olivine-type cadmium orthogermanate (Pnma, #62) was studied in r2SCAN, where its shear modulus equals 38 GPa and its Young's modulus equals 104 GPa.